Computed values

PBEsol run on silicon (001) (clean, 2x1 reconstruction), band of the Ge-Si stretch of SiH bonded to two Cl and Ge (one mode per cell) at the reacting site after the step SiH2Cl2(g) → SiHCl2* + H* (at neighbouring atoms of two dimers in one row (bare Ge and bare Ge)), 2.4 nm² supercell (remark: not checked against measurements; the product may have lower forms) finished: per-cell infrared absorption intensity for light polarized normal to the surface = 0.2 km/mol
PBEsol run on hydroxylated α-cristobalite SiO2(101) (single silanols, 4.9 OH/nm²), band of the Hf-O stretch of O bonded to C and Hf (mixed with the Hf-C stretch of CH3 bonded to Hf; one mode per cell) at the reacting site after the step O-H* + Hf(MeCp)2Me(OMe) → O-Hf(MeCp)Me(OMe)* + MeCpH, 1.6 nm² supercell (remark: not checked against measurements; the product may have lower forms) finished: per-cell infrared absorption intensity for light polarized normal to the surface = 5.1 km/mol